Within DFT-LDA, YScGaN3 (yttrium scandium gallium nitride) (space group P3m1) (remark: doubtful: it includes the strain energy of another functional's geometry) is found to have an energy of formation of -1.56 eV/atom.